Calculated properties

| formula | symmetry | system | functional | atomic volume [Å³/atom] |
|---|---|---|---|---|
| C2As2F12N2Te4 | P21/c | - | HSE06+D3(BJ) | 18.5 |
| Fe4Ir | I4/m | - | PET-OMat-S (machine-learned potential) | 12.4 |
| Sc3InAl2N6 | Amm2, #38 | -1.2% uniaxial strain parallel to [010] | PET-OMAD-S (machine-learned potential) | 10.5 |
| Ge4SiC | P3m1, #156 | external pressure of 5 GPa | DFT-PBEsol | 17.4 |
| Ti3NbC2N2 | R3m, #160 | -3% uniaxial strain parallel to [11-20] | GFN1-xTB (tight binding) | 8.9 |
| Mg4Sc6HfZr | I4/mmm, #139 | (001)-plane biaxial strain: +1% | hybrid DFT (HSE06) | 23.8 |
| NiAgCu5 | R3m, #160 | (0001)-plane biaxial strain: -1% | hybrid DFT (HSE06) | 12.5 |
| pyrochlore Bi2Ir2O7 | - | (111)-plane biaxial strain: -1.5% | PET-OMAD-S (machine-learned potential) | 12.2 |